Simulation summary

We ran r2SCAN meta-GGA on NbPd2 [Immm] (at 6 GPa) and found that its d$_{max}$ from Nb to its first coordination shell is 2.800 Å and its (V − V$_{0}$)/V$_{0}$ is -2.647 %.